Computed values

Formula; Method; N 1s XPS peak shift [eV]; Left-atom Si 2p BE shift [eV]
+2%-strained surface of NC–Si–O–Si–Cl dimers; VASP (PBE, half hole); -1.12; 1.40